Task: estimate the HSE06@PBE result for Al2InP2As in No. 119 (on the lattice of GaAl2P2As).
Answer: calculated band gap 2.05 eV

Task: estimate the EAM (force field) result for δ-Ni2Al3 in P-3m1.
Answer: volume 15.7 Å³ per atom